Ag2AlBS4 in I-4, electrons / r²SCAN+SOC / thermopower at 600 K for a doping level of 1e+18 cm⁻³ -437 μV/K / thermopower at 600 K for a doping level of 1e+19 cm⁻³ -250 μV/K / thermopower at 600 K for a doping level of 1e+20 cm⁻³ -121 μV/K
orthorhombic MgTe<sub>2</sub>O<sub>5</sub> in Pbcn, electrons as charge carriers / HSE06+SOC / thermopower at 600 K for a doping level of 1e+18 cm⁻³ -639 μV/K / thermopower at 600 K for a doping level of 1e+19 cm⁻³ -442 μV/K / thermopower at 600 K for a doping level of 1e+20 cm⁻³ -252 μV/K / thermopower at 600 K for a doping level of 1e+21 cm⁻³ -94 μV/K
orthorhombic Sr<sub>4</sub>SbNTe in Cmcm, electrons as charge carriers / HSE06+SOC / thermopower at 600 K for a doping level of 1e+18 cm⁻³ -452 μV/K / thermopower at 600 K for a doping level of 1e+19 cm⁻³ -259 μV/K / thermopower at 600 K for a doping level of 1e+20 cm⁻³ -98 μV/K
C12H22CaO14 in C2, holes / HSE06+SOC / thermopower at 600 K for a doping level of 1e+18 cm⁻³ 746 μV/K / thermopower at 600 K for a doping level of 1e+19 cm⁻³ 548 μV/K / thermopower at 600 K for a doping level of 1e+20 cm⁻³ 350 μV/K / thermopower at 600 K for a doping level of 1e+21 cm⁻³ 156 μV/K
orthorhombic Cd<sub>4</sub>OS<sub>3</sub> in Pmn2<sub>1</sub>, hole carriers / r²SCAN+SOC (remark: The undoped crystal's own electrons and holes change the coefficient by 10 μV/K or more up to 10¹⁸ per cm³ at 900 K, and the second set's often at heavier doping and lower temperature too. Those values hang on the gap, and on giving electrons and holes the same relaxation time. r2SCAN usually makes a gap too narrow. HSE06 gives these bands a gap of 1.77 eV) / thermopower at 600 K for a doping level of 1e+18 cm⁻³ 689 μV/K / thermopower at 600 K for a doping level of 1e+19 cm⁻³ 491 μV/K / thermopower at 600 K for a doping level of 1e+20 cm⁻³ 301 μV/K / thermopower at 600 K for a doping level of 1e+21 cm⁻³ 137 μV/K
CdUO4 in Cmmm, holes / HSE06+SOC / thermopower at 600 K for a doping level of 1e+18 cm⁻³ 831 μV/K / thermopower at 600 K for a doping level of 1e+19 cm⁻³ 632 μV/K / thermopower at 600 K for a doping level of 1e+20 cm⁻³ 434 μV/K / thermopower at 600 K for a doping level of 1e+21 cm⁻³ 236 μV/K
triclinic YPSe<sub>2</sub>S<sub>2</sub> in P-1, electrons as charge carriers / r²SCAN+SOC / thermopower at 600 K for a doping level of 1e+18 cm⁻³ -645 μV/K / thermopower at 600 K for a doping level of 1e+19 cm⁻³ -447 μV/K / thermopower at 600 K for a doping level of 1e+20 cm⁻³ -253 μV/K / thermopower at 600 K for a doping level of 1e+21 cm⁻³ -87 μV/K
cubic ordered In<sub>0.75</sub>Al<sub>0.25</sub>P in P-43m, hole carriers / r²SCAN+SOC / thermopower at 600 K for a doping level of 1e+18 cm⁻³ 669 μV/K / thermopower at 600 K for a doping level of 1e+19 cm⁻³ 472 μV/K / thermopower at 600 K for a doping level of 1e+20 cm⁻³ 277 μV/K / thermopower at 600 K for a doping level of 1e+21 cm⁻³ 107 μV/K
PdSe2O5 in C2/c, holes / HSE06+SOC / thermopower at 600 K for a doping level of 1e+18 cm⁻³ 763 μV/K / thermopower at 600 K for a doping level of 1e+19 cm⁻³ 564 μV/K / thermopower at 600 K for a doping level of 1e+20 cm⁻³ 366 μV/K / thermopower at 600 K for a doping level of 1e+21 cm⁻³ 162 μV/K
monoclinic Cu<sub>2</sub>ZnSiTe<sub>2</sub>Se<sub>2</sub> in C2, hole carriers / HSE06+SOC / thermopower at 600 K for a doping level of 1e+18 cm⁻³ 571 μV/K / thermopower at 600 K for a doping level of 1e+19 cm⁻³ 376 μV/K / thermopower at 600 K for a doping level of 1e+20 cm⁻³ 201 μV/K / thermopower at 600 K for a doping level of 1e+21 cm⁻³ 91 μV/K
V3Zn2N in P4132, holes / r²SCAN+SOC (remark: The undoped crystal's own electrons and holes change the coefficient by 10 μV/K or more up to 10²¹ per cm³ at 300 K, up to 10²¹ at 600 K and up to 10²¹ at 900 K, and the second set's often at heavier doping and lower temperature too. Those values, of which some even have their sign reversed, hang on the overlap, and on giving electrons and holes the same relaxation time. r2SCAN can close a real gap. HSE06 gives these bands no gap) / thermopower at 600 K for a doping level of 1e+18 cm⁻³ -20 μV/K / thermopower at 600 K for a doping level of 1e+19 cm⁻³ -20 μV/K / thermopower at 600 K for a doping level of 1e+20 cm⁻³ -18 μV/K / thermopower at 600 K for a doping level of 1e+21 cm⁻³ 10 μV/K
monoclinic ScV<sub>3</sub>O<sub>9</sub> in C2/c, hole carriers / r²SCAN+SOC (remark: The holes are so heavy that they may hop rather than move in bands, which the calculation assumes) / thermopower at 600 K for a doping level of 1e+18 cm⁻³ 810 μV/K / thermopower at 600 K for a doping level of 1e+19 cm⁻³ 612 μV/K / thermopower at 600 K for a doping level of 1e+20 cm⁻³ 414 μV/K / thermopower at 600 K for a doping level of 1e+21 cm⁻³ 215 μV/K
orthorhombic Bi<sub>4</sub>O<sub>4</sub>Se<sub>3</sub> in Amm2, electrons as charge carriers / HSE06+SOC / thermopower at 600 K for a doping level of 1e+18 cm⁻³ -552 μV/K / thermopower at 600 K for a doping level of 1e+19 cm⁻³ -371 μV/K / thermopower at 600 K for a doping level of 1e+20 cm⁻³ -188 μV/K / thermopower at 600 K for a doping level of 1e+21 cm⁻³ -65 μV/K
hexagonal Pm<sub>2</sub>O<sub>3</sub>, hole carriers / r²SCAN+SOC / thermopower at 600 K for a doping level of 1e+18 cm⁻³ 801 μV/K / thermopower at 600 K for a doping level of 1e+19 cm⁻³ 603 μV/K / thermopower at 600 K for a doping level of 1e+20 cm⁻³ 409 μV/K / thermopower at 600 K for a doping level of 1e+21 cm⁻³ 235 μV/K
orthorhombic Cs<sub>2</sub>S<sub>3</sub> in Cmc2<sub>1</sub>, electrons as charge carriers / r²SCAN+SOC / thermopower at 600 K for a doping level of 1e+18 cm⁻³ -574 μV/K / thermopower at 600 K for a doping level of 1e+19 cm⁻³ -377 μV/K / thermopower at 600 K for a doping level of 1e+20 cm⁻³ -190 μV/K / thermopower at 600 K for a doping level of 1e+21 cm⁻³ -56 μV/K
triclinic Li<sub>3</sub>B<sub>7</sub>O<sub>12</sub> in P-1, electrons as charge carriers / HSE06+SOC / thermopower at 600 K for a doping level of 1e+18 cm⁻³ -544 μV/K / thermopower at 600 K for a doping level of 1e+19 cm⁻³ -348 μV/K / thermopower at 600 K for a doping level of 1e+20 cm⁻³ -164 μV/K / thermopower at 600 K for a doping level of 1e+21 cm⁻³ -42 μV/K